Relaxed structures from a DFT study of Ge on N's site at the intrinsic stacking fault on (111) in AlN (F-43m)

They can include metastable forms, forms that only their symmetry keeps from distorting, and reference structures, such as a clean host or a free molecule. Many lattices were held, and may come from another functional. Learned potentials proposed many of the starting structures, and made any amorphous part.

A periodic cell with the fault and a point defect at one site (132 Al, 1 Ge and 131 N atoms, charge -1), relaxed in r2SCAN:
264
Lattice="9.2651 -5.3492 0 0 10.6984 0 0 0 27.6933" pbc="T T T"
Al 4.632 -2.675 0.013
Al 7.721 -2.675 0.012
Al 0.002 -0.001 0.009
Al 3.089 -0.001 0.009
Al 6.177 0 0.013
Al 1.545 2.673 0.01
Al 4.635 2.675 0.012
Al 7.723 2.674 0.013
Al 0.001 5.347 0.013
Al 3.09 5.347 0.013
Al 6.179 5.349 0.013
Al 1.545 8.021 0.012
N 7.72 -2.675 1.901
N 0.002 -0.001 1.897
N 3.089 -0.001 1.897
N 6.177 0 1.902
N 1.545 2.672 1.898
N 4.636 2.674 1.901
N 7.724 2.673 1.902
N 0 5.346 1.902
N 3.09 5.346 1.902
N 6.179 5.349 1.902
N 1.545 8.02 1.901
N 4.632 8.022 1.902
Al 6.176 -3.567 2.529
Al 4.632 -0.892 2.525
Al 7.72 -0.892 2.529
Al 0 1.782 2.523
Al 3.091 1.782 2.523
Al 6.18 1.783 2.529
Al 1.545 4.454 2.525
Al 4.636 4.457 2.529
Al 7.724 4.457 2.525
Al 0.001 7.128 2.529
Al 3.09 7.128 2.529
Al 1.545 9.804 2.523
N 4.63 -0.892 4.41
N 7.718 -0.892 4.417
N 0 1.782 4.408
N 3.091 1.782 4.408
N 6.181 1.783 4.416
N 1.545 4.451 4.41
N 4.638 4.457 4.416
N 7.726 4.457 4.41
N 0.001 7.126 4.416
N 3.089 7.126 4.416
N 6.174 7.132 4.416
N 1.545 9.803 4.408
Al 7.72 -4.458 5.04
Al 6.171 -1.782 5.045
Al 9.264 -1.785 5.04
Al 1.545 0.889 5.032
Al 4.635 0.891 5.04
Al 3.092 3.564 5.04
Al 6.185 3.568 5.045
Al 1.545 6.231 5.045
Al 0.002 8.911 5.04
Al 3.089 8.911 5.04
Al 7.722 0.889 5.055
Al 4.634 6.239 5.055
N 7.719 -4.455 6.922
N 6.164 -1.778 6.928
N 9.26 -1.785 6.922
N 1.545 0.889 6.913
N 4.637 0.894 6.922
N 7.722 0.889 6.943
N 3.095 3.564 6.922
N 6.192 3.572 6.928
N 1.545 6.222 6.928
N 4.634 6.238 6.943
N 0.004 8.908 6.922
N 3.087 8.908 6.922
Al 7.707 -2.669 7.547
Al 3.092 -0.004 7.542
Al 1.545 2.675 7.542
Al 4.648 2.68 7.547
Al 9.264 5.346 7.542
Al 1.545 8.005 7.547
Al 6.172 0.001 7.576
Al 7.728 2.675 7.576
Al 0 5.34 7.576
Al 3.09 5.34 7.576
Al 6.183 5.351 7.576
Al 4.627 8.024 7.576
N 7.692 -2.66 9.417
N 3.091 -0.003 9.417
N 1.545 2.674 9.417
N 4.663 2.69 9.417
N 1.545 7.987 9.417
N -0.001 10.695 9.417
N 6.168 0.005 9.464
N 7.733 2.677 9.463
N -0.001 5.335 9.464
N 3.091 5.335 9.464
N 6.187 5.354 9.463
N 4.622 8.026 9.464
Al 9.236 -3.551 10.012
Al 3.119 1.798 10.012
Al 1.545 9.77 10.012
Al 6.172 -3.559 10.098
Al 4.62 -0.886 10.104
Al 7.711 -0.894 10.098
Al 6.183 1.791 10.098
Al 1.545 4.44 10.105
Al 4.645 4.455 10.098
Al 7.735 4.463 10.104
Al 0.007 7.12 10.098
Al 3.083 7.12 10.098
N 9.211 -3.536 11.858
N 3.144 1.813 11.858
N 1.545 9.741 11.858
N 6.168 -3.554 11.985
N 4.613 -0.882 11.999
N 7.705 -0.893 11.985
N 6.186 1.795 11.985
N 1.545 4.433 12
N 4.65 4.456 11.985
N 7.742 4.467 11.999
N 0.008 7.116 11.985
N 3.082 7.115 11.985
Al 1.545 0.889 12.316
Al 7.732 -4.438 12.625
Al 6.159 -1.774 12.632
Al 9.253 -1.805 12.625
Al 4.623 0.911 12.625
Al 7.722 0.889 12.618
Al 3.102 3.544 12.625
Al 6.196 3.575 12.632
Al 1.545 6.217 12.632
Al 4.633 6.239 12.619
Al 0.024 8.912 12.625
Al 3.065 8.912 12.625
N 6.139 -1.762 14.522
N 9.18 -1.696 14.514
Ge 1.545 0.89 14.519
N 4.752 0.92 14.514
N 7.722 0.89 14.499
N 9.232 3.447 14.514
N 6.216 3.587 14.522
N 3.175 3.653 14.514
N 1.545 6.194 14.522
N 4.633 6.239 14.499
N 7.603 6.27 14.514
N 3.122 8.796 14.514
Al 4.583 -0.864 15.13
Al 7.66 -0.848 15.137
Al 9.258 1.706 15.136
Al 6.248 1.813 15.136
Al 1.545 4.398 15.13
Al 4.695 4.502 15.136
Al 7.772 4.485 15.13
Al 3.097 7.055 15.136
Al 6.107 7.162 15.137
Al 9.018 -3.424 15.243
Al 3.337 1.925 15.243
Al 1.545 9.519 15.243
N 4.618 -0.883 17.035
N 7.701 -0.877 17.034
N 6.201 1.793 17.034
N 9.263 1.757 17.034
N 1.545 4.44 17.035
N 4.654 4.472 17.034
N 7.737 4.466 17.035
N 3.092 7.106 17.034
N 6.154 7.142 17.034
N 9.181 -3.518 17.118
N 3.174 1.832 17.118
N 1.545 9.708 17.118
Al 1.545 0.891 17.496
Al 6.165 -1.777 17.641
Al 6.19 3.573 17.641
Al 1.545 6.226 17.641
Al 9.248 -1.756 17.677
Al 4.666 0.893 17.677
Al 7.722 0.891 17.657
Al 9.251 3.536 17.677
Al 3.107 3.593 17.677
Al 4.633 6.24 17.657
Al 7.689 6.242 17.677
Al 3.104 8.885 17.677
N 6.179 -1.784 19.545
N 1.545 0.891 19.489
N 6.175 3.565 19.545
N 1.545 6.243 19.545
N 9.263 -1.766 19.568
N 4.649 0.885 19.568
N 7.722 0.891 19.556
N 3.091 3.583 19.568
N 9.252 3.555 19.568
N 4.633 6.241 19.556
N 7.706 6.234 19.568
N 3.102 8.905 19.568
Al 0.01 0.005 20.142
Al 3.08 0.005 20.141
Al 1.545 2.663 20.142
Al 4.642 -2.676 20.177
Al 7.723 -2.675 20.166
Al 6.183 -0.006 20.177
Al 4.632 2.674 20.166
Al 7.713 2.673 20.177
Al 6.171 5.343 20.177
Al 0.003 5.357 20.177
Al 3.087 5.357 20.177
Al 1.545 8.025 20.166
N 4.637 -2.676 22.071
N 7.721 -2.674 22.065
N 0.003 0.002 22.05
N 3.086 0.002 22.05
N 6.18 -0.002 22.071
N 1.545 2.672 22.05
N 4.634 2.675 22.065
N 7.718 2.674 22.071
N 6.175 5.347 22.071
N 0.001 5.353 22.071
N 3.088 5.353 22.071
N 1.545 8.023 22.065
Al 6.18 -3.567 22.684
Al 1.545 -0.889 22.671
Al 4.629 -0.889 22.676
Al 7.723 -0.893 22.684
Al 0.003 1.782 22.671
Al 3.087 1.782 22.671
Al 6.175 1.782 22.684
Al 1.545 4.453 22.676
Al 4.631 4.457 22.684
Al 7.726 4.46 22.676
Al 0.001 7.135 22.684
Al 3.089 7.135 22.684
N 6.178 -3.566 24.577
N 1.545 -0.891 24.569
N 4.631 -0.89 24.572
N 7.722 -0.892 24.577
N 0.001 1.783 24.569
N 3.089 1.783 24.569
N 6.177 1.783 24.577
N 1.545 4.455 24.573
N 4.634 4.457 24.577
N 7.724 4.459 24.573
N 0.001 7.132 24.577
N 3.089 7.132 24.577
Al 7.723 -4.457 25.192
Al 3.088 -1.782 25.191
Al 6.176 -1.782 25.193
Al 1.545 0.891 25.187
Al 4.632 0.892 25.191
Al 7.722 0.891 25.194
Al 0.001 3.564 25.192
Al 3.089 3.564 25.192
Al 6.18 3.567 25.193
Al 1.545 6.238 25.193
Al 4.634 6.241 25.194
Al 0.002 8.916 25.191
N 7.723 -4.457 27.083
N 3.088 -1.784 27.083
N 6.176 -1.783 27.084
N 1.545 0.891 27.079
N 4.633 0.892 27.083
N 7.722 0.891 27.085
N 0.001 3.564 27.083
N 3.09 3.564 27.083
N 6.18 3.566 27.084
N 1.545 6.237 27.084
N 4.634 6.24 27.085
N 0.002 8.914 27.083

A periodic cell with the fault and a point defect at one site (132 Al, 1 Ge and 131 N atoms, charge -1), relaxed in r2SCAN:
264
Lattice="9.2651 -5.3492 0 0 10.6984 0 0 0 27.6933" pbc="T T T"
Al 4.634 -2.674 0.017
Al 7.722 -2.676 0.017
Al 0 -0.001 0.016
Al 3.089 0.001 0.021
Al 6.179 -0.001 0.016
Al 1.546 2.674 0.021
Al 4.632 2.673 0.021
Al 7.721 2.673 0.017
Al 0.002 5.349 0.017
Al 6.176 5.349 0.017
Al 3.089 5.35 0.016
Al 1.544 8.025 0.017
N 4.634 -2.675 1.91
N 7.722 -2.675 1.91
N 0.001 0 1.909
N 3.09 0 1.913
N 6.179 -0.001 1.909
N 1.546 2.674 1.912
N 4.633 2.674 1.913
N 7.722 2.674 1.91
N 0.002 5.349 1.91
N 3.09 5.35 1.909
N 6.177 5.349 1.91
N 1.545 8.024 1.91
Al 6.178 -3.566 2.534
Al 1.545 -0.892 2.533
Al 4.634 -0.892 2.533
Al 7.723 -0.892 2.533
Al 0.001 1.783 2.533
Al 3.09 1.783 2.536
Al 6.178 1.782 2.533
Al 1.546 4.458 2.533
Al 4.634 4.457 2.533
Al 7.722 4.457 2.533
Al 0.001 7.132 2.533
Al 3.089 7.132 2.533
N 6.178 -3.567 4.423
N 1.546 -0.892 4.423
N 4.634 -0.892 4.423
N 7.722 -0.892 4.423
N 0.002 1.783 4.423
N 3.09 1.782 4.425
N 6.179 1.783 4.422
N 1.546 4.457 4.423
N 4.635 4.457 4.423
N 7.723 4.458 4.423
N 0.002 7.132 4.423
N 3.09 7.131 4.423
Al 7.723 -4.458 5.05
Al 3.09 -1.784 5.05
Al 6.178 -1.783 5.05
Al 1.546 0.891 5.05
Al 4.635 0.891 5.049
Al 7.723 0.891 5.05
Al 0.002 3.566 5.05
Al 3.09 3.566 5.049
Al 6.179 3.566 5.05
Al 1.546 6.239 5.05
Al 4.635 6.239 5.05
Al 0.002 8.915 5.05
N 7.725 -4.456 6.936
N 6.176 -1.784 6.935
N 1.546 0.89 6.935
N 4.635 0.89 6.935
N 7.722 0.893 6.935
N 0 3.566 6.936
N 3.091 3.565 6.935
N 6.181 3.566 6.936
N 1.546 6.237 6.935
N 4.636 6.237 6.936
N 0.005 8.915 6.936
N 3.091 8.912 6.936
Al 7.72 -2.673 7.566
Al 0.002 -0.001 7.566
Al 3.091 -0.002 7.562
Al 6.179 -0.001 7.566
Al 9.264 0.001 7.566
Al 1.546 2.674 7.562
Al 4.636 2.674 7.562
Al 7.727 2.676 7.566
Al 3.091 5.348 7.566
Al 6.183 5.35 7.566
Al 1.547 8.019 7.566
Al 4.634 8.019 7.566
N 7.716 -2.67 9.448
N 3.091 -0.004 9.445
N 6.178 -0.001 9.45
N 9.259 0.002 9.448
N 1.545 2.674 9.445
N 4.638 2.675 9.445
N 7.731 2.679 9.448
N 3.091 5.346 9.45
N 6.188 5.352 9.448
N 1.548 8.013 9.448
N 4.634 8.013 9.448
N 0.004 -0.001 9.45
Al 6.179 -3.567 10.093
Al 9.258 -3.561 10.073
Al 4.635 -0.904 10.073
Al 7.721 -0.891 10.094
Al 3.091 1.782 10.071
Al 6.189 1.788 10.073
Al 1.537 4.461 10.073
Al 4.646 4.461 10.073
Al 7.727 4.458 10.094
Al 0.003 7.131 10.093
Al 3.091 7.127 10.094
Al 1.548 9.794 10.073
N 9.248 -3.557 11.945
N 4.637 -0.915 11.946
N 6.2 1.792 11.946
N 1.529 4.468 11.945
N 4.654 4.468 11.946
N 1.546 9.783 11.946
N 6.18 -3.568 11.977
N 7.723 -0.893 11.98
N 3.091 1.781 11.958
N 7.724 4.456 11.98
N 0.003 7.131 11.977
N 3.091 7.13 11.98
Al 1.513 0.87 12.538
Al 4.67 0.87 12.538
Al 3.092 3.604 12.538
Al 7.722 -4.459 12.619
Al 3.091 -1.781 12.618
Al 6.181 -1.786 12.619
Al 7.726 0.89 12.619
Al 0.006 3.563 12.618
Al 6.176 3.563 12.618
Al 1.546 6.241 12.619
Al 4.636 6.241 12.619
Al 0.002 8.912 12.619
N 1.486 0.855 14.373
N 4.695 0.855 14.373
N 3.091 3.634 14.373
N 3.091 -1.763 14.506
N 6.191 -1.788 14.495
N 7.732 0.882 14.495
N 0.021 3.554 14.505
N 6.16 3.554 14.506
N 9.256 3.561 14.496
N 7.715 6.231 14.496
N 1.549 6.251 14.495
N 4.632 6.251 14.496
Al 3.091 1.781 14.794
Al 6.179 -3.568 15.125
Al 1.533 -0.873 15.131
Al 4.648 -0.873 15.131
Al 7.739 -0.902 15.126
Al 0.013 1.76 15.131
Al 6.169 1.76 15.131
Al 7.708 4.447 15.127
Al 1.57 4.457 15.131
Al 4.611 4.457 15.131
Al 0.002 7.131 15.125
Al 3.091 7.148 15.127
N 6.179 -3.567 17.007
N 9.151 -3.603 17.018
N 4.723 -0.976 17.018
N 7.766 -0.918 17.013
N 6.295 1.746 17.018
Ge 3.089 1.782 17.011
N 7.68 4.432 17.014
N 1.518 4.575 17.018
N 4.662 4.575 17.018
N 0.002 7.131 17.007
N 3.09 7.181 17.014
N 1.457 9.722 17.018
Al 6.245 -1.824 17.635
Al 3.09 -1.723 17.619
Al 7.79 0.852 17.635
Al 0.055 3.534 17.619
Al 6.126 3.534 17.619
Al 9.2 3.525 17.635
Al 7.655 6.201 17.635
Al 1.545 6.317 17.635
Al 4.635 6.317 17.635
Al 1.308 0.752 17.764
Al 4.872 0.753 17.764
Al 3.09 3.84 17.764
N 3.09 -1.761 19.528
N 6.21 -1.795 19.543
N 7.747 0.868 19.543
N 0.021 3.554 19.528
N 6.159 3.554 19.528
N 9.234 3.555 19.543
N 7.697 6.217 19.543
N 1.553 6.273 19.543
N 4.627 6.273 19.543
N 1.471 0.848 19.658
N 4.708 0.848 19.658
N 3.09 3.651 19.658
Al 7.745 -2.694 20.153
Al 4.639 -2.647 20.153
Al 3.09 0.011 20.162
Al 6.234 -0.033 20.221
Al 1.556 2.668 20.162
Al 4.624 2.668 20.162
Al 7.7 2.655 20.153
Al 0.029 5.338 20.153
Al 6.15 5.338 20.153
Al 9.21 5.316 20.221
Al 3.09 5.412 20.22
Al 1.54 8.052 20.153
N 4.635 -2.662 22.057
N 7.732 -2.684 22.058
N 3.089 0 22.077
N 6.206 -0.017 22.105
N 1.546 2.673 22.077
N 4.632 2.673 22.077
N 7.711 2.665 22.058
N 0.014 5.344 22.057
N 6.164 5.344 22.057
N 9.238 5.332 22.105
N 3.089 5.381 22.105
N 1.543 8.037 22.058
Al 6.177 -3.567 22.668
Al 1.541 -0.885 22.687
Al 4.637 -0.885 22.687
Al 7.745 -0.906 22.692
Al 0.005 1.776 22.687
Al 3.089 1.782 22.687
Al 6.173 1.776 22.687
Al 7.698 4.444 22.692
Al 1.553 4.457 22.687
Al 4.625 4.456 22.687
Al 0.001 7.132 22.668
Al 3.089 7.158 22.692
N 6.177 -3.566 24.57
N 1.543 -0.891 24.586
N 4.635 -0.891 24.585
N 7.732 -0.898 24.586
N 0 1.781 24.585
N 3.089 1.783 24.587
N 6.177 1.781 24.585
N 1.547 4.458 24.585
N 4.632 4.458 24.585
N 7.711 4.452 24.587
N 0.001 7.132 24.57
N 3.089 7.144 24.587
Al 3.089 -1.776 25.203
Al 6.18 -1.784 25.194
Al 1.545 0.891 25.2
Al 4.633 0.891 25.2
Al 7.724 0.889 25.194
Al 0.007 3.562 25.203
Al 3.089 3.565 25.2
Al 6.171 3.562 25.203
Al 9.263 3.565 25.194
Al 1.545 6.243 25.194
Al 4.632 6.243 25.194
Al 7.719 6.239 25.194
N 3.089 -1.781 27.096
N 6.179 -1.784 27.09
N 1.545 0.891 27.095
N 4.634 0.891 27.095
N 7.723 0.891 27.089
N 0.003 3.565 27.096
N 3.089 3.566 27.095
N 6.175 3.565 27.096
N 1.545 6.242 27.09
N 4.633 6.242 27.09
N 7.72 6.24 27.09
N -0.001 8.914 27.09

A periodic cell with the fault and a point defect at one site (132 Al, 1 Ge and 131 N atoms, charge -1), relaxed in r2SCAN:
264
Lattice="9.2651 -5.3492 0 0 10.6984 0 0 0 27.6933" pbc="T T T"
Al 4.635 -2.675 0.01
Al 7.721 -2.673 0.01
Al 0.004 0.002 0.006
Al 3.09 0 0.005
Al 6.177 0.002 0.006
Al 1.546 2.676 0.005
Al 4.635 2.676 0.005
Al 7.725 2.677 0.01
Al 3.091 5.348 0.007
Al 0.001 5.351 0.01
Al 6.181 5.351 0.01
Al 1.546 8.023 0.01
N 7.72 -2.671 1.898
N 0.005 0.003 1.892
N 3.09 -0.001 1.891
N 6.175 0.003 1.892
N 9.264 0.003 1.898
N 1.545 2.676 1.892
N 4.635 2.676 1.892
N 7.725 2.678 1.898
N 3.09 5.347 1.892
N 6.182 5.352 1.898
N 1.546 8.021 1.898
N 4.634 8.021 1.898
Al 6.178 -3.565 2.535
Al 1.546 -0.892 2.522
Al 4.634 -0.892 2.522
Al 7.717 -0.887 2.525
Al 0 1.785 2.522
Al 3.09 1.784 2.517
Al 6.18 1.785 2.522
Al 1.544 4.459 2.522
Al 4.636 4.459 2.522
Al 7.728 4.462 2.526
Al 0.002 7.133 2.535
Al 3.09 7.126 2.526
N 6.178 -3.565 4.423
N 9.264 -3.561 4.405
N 4.632 -0.895 4.405
N 7.71 -0.883 4.409
N 3.09 1.784 4.399
N 6.181 1.788 4.405
N 1.541 4.459 4.405
N 4.638 4.459 4.406
N 7.735 4.466 4.409
N 0.001 7.133 4.423
N 3.09 7.119 4.409
N 1.547 9.804 4.405
Al 9.253 -1.774 5.029
Al 1.543 0.891 5.028
Al 4.636 0.891 5.028
Al 3.09 3.57 5.029
Al 6.191 3.575 5.029
Al 3.089 8.901 5.029
Al 7.726 -4.453 5.056
Al 6.173 -1.78 5.056
Al 7.718 0.896 5.056
Al 1.544 6.237 5.057
Al 4.635 6.237 5.057
Al 0.006 8.918 5.056
N 7.728 -4.451 6.943
N 6.169 -1.779 6.943
N 9.238 -1.766 6.901
N 1.543 0.891 6.907
N 4.635 0.891 6.907
N 7.715 0.898 6.943
N 3.089 3.569 6.907
N 6.205 3.583 6.902
N 1.543 6.233 6.944
N 4.635 6.233 6.944
N 0.009 8.919 6.943
N 3.089 8.884 6.901
Al 3.089 -0.035 7.504
Al 1.514 2.693 7.504
Al 4.664 2.693 7.504
Al 7.718 -2.666 7.58
Al 0.008 0.005 7.583
Al 6.17 0.005 7.583
Al 9.258 0.001 7.58
Al 7.726 2.683 7.58
Al 3.089 5.342 7.583
Al 6.186 5.35 7.58
Al 1.549 8.018 7.58
Al 4.629 8.018 7.58
N 3.089 -0.066 9.355
N 1.487 2.708 9.355
N 4.69 2.708 9.356
N 7.717 -2.668 9.467
N 0.004 0.003 9.474
N 6.173 0.003 9.474
N 9.259 0.001 9.467
N 7.725 2.681 9.467
N 3.089 5.345 9.474
N 6.184 5.351 9.467
N 1.547 8.018 9.467
N 4.63 8.018 9.467
Al 3.089 1.783 9.798
Al 6.177 -3.565 10.1
Al 1.551 -0.885 10.11
Al 4.626 -0.885 10.11
Al 7.72 -0.89 10.113
Al 0.009 1.786 10.11
Al 6.169 1.786 10.11
Al 1.546 4.45 10.11
Al 4.631 4.45 10.11
Al 7.722 4.459 10.113
Al 0 7.133 10.1
Al 3.089 7.132 10.113
N 6.177 -3.566 11.989
N 9.142 -3.576 12.007
N 4.703 -0.993 12.007
N 7.744 -0.905 12.012
Ge 3.088 1.782 11.996
N 6.299 1.773 12.007
N 7.698 4.444 12.012
N 1.492 4.568 12.007
N 4.685 4.568 12.007
N 0 7.132 11.989
N 3.089 7.158 12.012
N 1.475 9.705 12.007
Al 6.229 -1.829 12.635
Al 3.089 -1.749 12.639
Al 7.787 0.869 12.635
Al 0.03 3.549 12.639
Al 6.147 3.549 12.639
Al 9.213 3.52 12.635
Al 7.654 6.218 12.635
Al 1.53 6.309 12.635
Al 4.647 6.309 12.635
Al 1.293 0.746 12.719
Al 4.884 0.747 12.718
Al 3.089 3.855 12.718
N 3.089 -1.774 14.536
N 6.195 -1.797 14.531
N 7.743 0.883 14.531
N 0.008 3.561 14.537
N 6.169 3.561 14.536
N 9.248 3.551 14.531
N 7.7 6.232 14.531
N 1.541 6.263 14.531
N 4.636 6.263 14.531
N 1.461 0.843 14.604
N 4.716 0.843 14.603
N 3.089 3.662 14.604
Al 3.089 1.783 14.981
Al 7.728 -0.896 15.141
Al 7.715 4.454 15.141
Al 3.089 7.14 15.141
Al 6.177 -3.566 15.152
Al 9.235 -3.566 15.169
Al 4.647 -0.919 15.169
Al 6.208 1.784 15.169
Al 1.529 4.483 15.169
Al 4.649 4.483 15.169
Al 0.001 7.132 15.152
Al 1.53 9.779 15.169
N 6.178 -3.566 17.038
N 7.718 -0.89 17.033
N 3.089 1.783 16.96
N 7.726 4.46 17.033
N 0.001 7.132 17.039
N 3.089 7.127 17.034
N 9.25 -3.558 17.051
N 4.634 -0.91 17.05
N 6.194 1.792 17.05
N 1.529 4.467 17.05
N 4.649 4.467 17.05
N 1.545 9.788 17.05
Al 6.18 -1.786 17.648
Al 1.555 0.897 17.6
Al 4.624 0.897 17.6
Al 7.725 0.891 17.647
Al 3.089 3.554 17.6
Al 6.185 3.57 17.65
Al 9.264 3.564 17.648
Al 1.544 6.243 17.648
Al 4.634 6.243 17.648
Al 7.719 6.24 17.648
Al 9.259 -1.779 17.65
Al 3.089 8.906 17.65
N 7.72 -4.458 19.543
N 6.179 -1.785 19.543
N 9.263 -1.781 19.545
N 1.548 0.893 19.516
N 4.631 0.893 19.516
N 7.724 0.891 19.543
N 3.09 3.562 19.516
N 6.181 3.568 19.545
N 1.545 6.242 19.543
N 4.634 6.242 19.544
N 0 8.914 19.543
N 3.09 8.911 19.545
Al 0.007 0.003 20.148
Al 3.09 0.003 20.141
Al 6.173 0.003 20.148
Al 1.548 2.673 20.142
Al 4.631 2.673 20.141
Al 3.09 5.342 20.148
Al 4.634 -2.675 20.161
Al 7.722 -2.675 20.161
Al 7.722 2.674 20.16
Al 0.002 5.349 20.16
Al 6.178 5.349 20.16
Al 1.545 8.023 20.161
N 0.005 0.002 22.047
N 3.09 0.001 22.042
N 6.176 0.002 22.047
N 1.547 2.674 22.042
N 4.634 2.674 22.042
N 3.09 5.346 22.047
N 4.635 -2.676 22.055
N 7.722 -2.674 22.055
N 7.724 2.675 22.055
N 0.001 5.35 22.055
N 6.179 5.35 22.055
N 1.546 8.023 22.055
Al 6.179 -3.566 22.675
Al 1.548 -0.891 22.668
Al 4.633 -0.89 22.668
Al 7.72 -0.89 22.67
Al 0.004 1.784 22.668
Al 3.09 1.783 22.663
Al 6.177 1.784 22.668
Al 1.546 4.456 22.668
Al 4.635 4.455 22.668
Al 7.726 4.459 22.67
Al 0.002 7.132 22.675
Al 3.09 7.129 22.671
N 6.179 -3.566 24.567
N 1.547 -0.891 24.562
N 4.633 -0.891 24.562
N 7.721 -0.89 24.564
N 0.003 1.785 24.562
N 3.09 1.783 24.558
N 6.178 1.784 24.562
N 1.546 4.457 24.562
N 4.635 4.457 24.562
N 7.725 4.459 24.564
N 0.002 7.133 24.567
N 3.091 7.13 24.564
Al 7.724 -4.456 25.187
Al 3.09 -1.784 25.186
Al 6.177 -1.782 25.187
Al 1.547 0.893 25.183
Al 4.634 0.892 25.183
Al 7.722 0.893 25.187
Al 0.001 3.567 25.186
Al 3.09 3.565 25.183
Al 6.18 3.567 25.186
Al 1.546 6.24 25.187
Al 4.635 6.239 25.187
Al 0.003 8.916 25.187
N 7.724 -4.455 27.077
N 3.09 -1.784 27.076
N 6.177 -1.782 27.077
N 1.547 0.893 27.073
N 4.634 0.893 27.073
N 7.722 0.894 27.077
N 0.001 3.568 27.076
N 3.091 3.566 27.073
N 6.18 3.568 27.076
N 1.546 6.24 27.077
N 4.635 6.24 27.077
N 0.004 8.916 27.077
